PBEsol on r2SCAN+rVV10 geometries predicts that (0001)-oriented wurtzite Al$_{0.67}$Sc$_{0.33}$N between shorted (110)-oriented molybdenum electrodes (8 cation planes thick, ordered alloy with zigzag chains of the rarer cation, bcc Mo strained to fit the film, abrupt single-domain model, polarized from bottom to top, with one N vacancy in the layer of cation plane 4 from the bottom, one per 83 Å², neutral cell) (remark: not checked against measurements) has a vacancy formation energy E$_f$ (N$_2$ reference at 0 K, no correction) of 4.29 eV.

PBEsol on r2SCAN+rVV10 geometries predicts that (0001)-oriented wurtzite Al$_{0.67}$Sc$_{0.33}$N between shorted (111)-oriented aluminum electrodes (8 cation planes thick, ordered alloy with zigzag chains of the rarer cation, fcc Al strained to fit the film, abrupt single-domain model, polarized from bottom to top, with one N vacancy in the layer of cation plane 6 from the bottom, one per 55 Å², neutral cell) (remark: not checked against measurements; an electrode reconstructed) has a vacancy formation energy E$_f$ (N$_2$ reference at 0 K, no correction) of 4.36 eV.